NbMnFeGa [F-43m]
functional: r²SCAN
spontaneous magnetization: 1.02 T
spin polarization at the Fermi level: 13 %

monoclinic Cu7Mn11O24 (copper manganese oxide) [C2/m, monoclinic]
functional: r2SCAN+U
spontaneous magnetization: 0.96 T